Computed values

* MoS$_{4}$Zr [P$\bar{3}$m1], neutral S-site vacancy (site 3 of 4), cell size N$_{atoms}$ = 48: r2SCAN+rVV10 average nearest-neighbor outward relaxation at the defect site 0.026 angstrom, greatest distance moved by any host atom 0.184 angstrom
* Co3NiSi8 [C2/m], neutral Co-on-Si antisite (site 4 of 4), 36-atom cell: GGA-PBEsol average nearest-neighbor outward relaxation at the defect site -0.016 angstrom, greatest distance moved by any host atom 0.050 angstrom
* LaPSeSr [R3m], neutral Se antisite on the P site, cell size N$_{atoms}$ = 28: r²SCAN average nearest-neighbor outward relaxation at the defect site 0.084 angstrom, greatest distance moved by any host atom 0.105 angstrom
* Zr6C3O2 [C2/m], neutral O vacancy, 33-atom cell: r²SCAN average nearest-neighbor outward relaxation at the defect site 0.026 angstrom, greatest distance moved by any host atom 0.043 angstrom
* CaCr$_{2}$Se$_{4}$ [P2/m], neutral Se-site vacancy (3-fold site), cell size N$_{atoms}$ = 28: r²SCAN average nearest-neighbor outward relaxation at the defect site 0.082 angstrom, greatest distance moved by any host atom 0.167 angstrom
* TaW5Mo3 [P-1], neutral W-on-Mo antisite (site 4 of 4), 36-atom cell: r²SCAN average nearest-neighbor outward relaxation at the defect site 0.003 angstrom, greatest distance moved by any host atom 0.007 angstrom
* W2Mo2Se5Te3 [Pm], neutral Se vacancy (site 1 of 5), 24-atom cell: r2SCAN+rVV10 average nearest-neighbor outward relaxation at the defect site -0.085 angstrom, greatest distance moved by any host atom 0.141 angstrom
* MgNb$_{2}$S$_{4}$ [Pnnm], neutral Nb antisite on the Mg site, cell size N$_{atoms}$ = 28: r²SCAN average nearest-neighbor outward relaxation at the defect site -0.024 angstrom, greatest distance moved by any host atom 0.051 angstrom
* As$_{6}$Ga$_{5}$In$_{3}$P$_{2}$ [C2], neutral Ga antisite on the In site (next to 3 As and 1 P), cell size N$_{atoms}$ = 32: r²SCAN average nearest-neighbor outward relaxation at the defect site -0.123 angstrom, greatest distance moved by any host atom 0.127 angstrom
* Ga3AlN4 [I-42m], neutral Al-on-Ga antisite (site 1 of 2), 32-atom cell: r²SCAN average nearest-neighbor outward relaxation at the defect site -0.052 angstrom, greatest distance moved by any host atom 0.053 angstrom
* Ga5Al3As6Sb2 [Pm], neutral Ga-on-Sb antisite (next to 1 Al and 3 Ga), 32-atom cell: GGA-PBEsol average nearest-neighbor outward relaxation at the defect site -0.116 angstrom, greatest distance moved by any host atom 0.155 angstrom
* Pt5Ge [C2/m], neutral Pt vacancy (next to 3 Ge and 10 Pt), 36-atom cell: r²SCAN average nearest-neighbor outward relaxation at the defect site -0.101 angstrom, greatest distance moved by any host atom 0.898 angstrom
* AsLi$_{6}$Sb [P$\bar{6}$m2], neutral Li-site vacancy (next to 3 Sb), cell size N$_{atoms}$ = 24: GGA-PBEsol average nearest-neighbor outward relaxation at the defect site -0.099 angstrom, greatest distance moved by any host atom 0.099 angstrom
* GeI$_{2}$Sr$_{4}$Te [P2/m], neutral Ge antisite on the I site (site 1 of 2), cell size N$_{atoms}$ = 32: r²SCAN average nearest-neighbor outward relaxation at the defect site -0.237 angstrom, greatest distance moved by any host atom 0.286 angstrom
* BiPTi$_{2}$ [P6$_{3}$/mmc], neutral P antisite on the Bi site, cell size N$_{atoms}$ = 32: r²SCAN average nearest-neighbor outward relaxation at the defect site -0.227 angstrom, greatest distance moved by any host atom 0.227 angstrom
* Ca2MgPt4Ge3 [C222], neutral Ca vacancy, 30-atom cell: r²SCAN average nearest-neighbor outward relaxation at the defect site -0.015 angstrom, greatest distance moved by any host atom 0.137 angstrom
* Sc3GaAl2N6 [Pm], neutral Sc vacancy (site 1 of 3), 24-atom cell: r²SCAN average nearest-neighbor outward relaxation at the defect site 0.073 angstrom, greatest distance moved by any host atom 0.146 angstrom
* Al$_{9}$MoPtW [P312], neutral W antisite on the Al site (site 2 of 4), cell size N$_{atoms}$ = 36: r²SCAN average nearest-neighbor outward relaxation at the defect site -0.007 angstrom, greatest distance moved by any host atom 0.043 angstrom
* Na2LiRhH6 [Fm-3m], neutral Li vacancy, 40-atom cell: r²SCAN average nearest-neighbor outward relaxation at the defect site -0.001 angstrom, greatest distance moved by any host atom 0.048 angstrom
* Ga$_{4}$Pt$_{3}$RuY$_{2}$ [P$\bar{4}$m2], neutral Ga-site vacancy (site 1 of 3), cell size N$_{atoms}$ = 30: GGA-PBEsol average nearest-neighbor outward relaxation at the defect site -0.645 angstrom, greatest distance moved by any host atom 0.660 angstrom
* Ga7AlN6P2 [Pm], neutral Al-on-Ga antisite (site 5 of 5), 32-atom cell: r²SCAN average nearest-neighbor outward relaxation at the defect site -0.045 angstrom, greatest distance moved by any host atom 0.051 angstrom
* C$_{6}$CrNb$_{4}$Zr [P2/m], neutral Nb-site vacancy (site 2 of 2), cell size N$_{atoms}$ = 24: r²SCAN (remark: not the ground state) average nearest-neighbor outward relaxation at the defect site 0.043 angstrom, greatest distance moved by any host atom 0.145 angstrom
* In6P4AsSb [C2], neutral P vacancy (site 3 of 4), 36-atom cell: r²SCAN average nearest-neighbor outward relaxation at the defect site -0.197 angstrom, greatest distance moved by any host atom 0.375 angstrom
* SnZnSe2 [Pmmn], neutral Sn-on-Zn antisite, 32-atom cell: r²SCAN average nearest-neighbor outward relaxation at the defect site 0.133 angstrom, greatest distance moved by any host atom 0.690 angstrom
* ZrPt6Ag [P4/mmm], neutral Pt vacancy (next to 2 Ag, 8 Pt and 2 Zr), 32-atom cell: r²SCAN average nearest-neighbor outward relaxation at the defect site -0.047 angstrom, greatest distance moved by any host atom 0.146 angstrom
* PtPd3In4 [R3], neutral Pt vacancy, 32-atom cell: r²SCAN average nearest-neighbor outward relaxation at the defect site -0.051 angstrom, greatest distance moved by any host atom 0.092 angstrom
* W3SnS4Se4 [Pm], neutral Sn-on-W antisite (next to 1 S and 5 Se), 24-atom cell: r2SCAN+rVV10 average nearest-neighbor outward relaxation at the defect site 0.112 angstrom, greatest distance moved by any host atom 0.162 angstrom
* Hf$_{3}$NZr [Pm$\bar{3}$m], neutral Zr antisite on the Hf site, cell size N$_{atoms}$ = 35: r²SCAN average nearest-neighbor outward relaxation at the defect site 0.029 angstrom, greatest distance moved by any host atom 0.030 angstrom
* Cu$_{8}$InMg$_{3}$ [Cm], neutral Cu antisite on the Mg site (next to 12 Cu, 1 In and 3 Mg), cell size N$_{atoms}$ = 36: GGA-PBEsol average nearest-neighbor outward relaxation at the defect site -0.040 angstrom, greatest distance moved by any host atom 0.137 angstrom
* CaInMg [I4/mmm], neutral In-site vacancy, cell size N$_{atoms}$ = 30: r²SCAN average nearest-neighbor outward relaxation at the defect site 0.058 angstrom, greatest distance moved by any host atom 0.108 angstrom
* C$_{5}$GeSi$_{6}$ [C222], neutral Si antisite on the Ge site, cell size N$_{atoms}$ = 48: r²SCAN average nearest-neighbor outward relaxation at the defect site -0.016 angstrom, greatest distance moved by any host atom 0.017 angstrom
* AgGa$_{4}$Zn$_{7}$ [P$\bar{3}$m1], neutral Ag-site vacancy, cell size N$_{atoms}$ = 48: r²SCAN average nearest-neighbor outward relaxation at the defect site -0.039 angstrom, greatest distance moved by any host atom 0.079 angstrom